| formula | symmetry | method | ΔH$_f$ [eV per atom] |
|---|---|---|---|
| Ta$_4$AuC$_3$ | P6$_3$/mmc | HSE | -0.65 |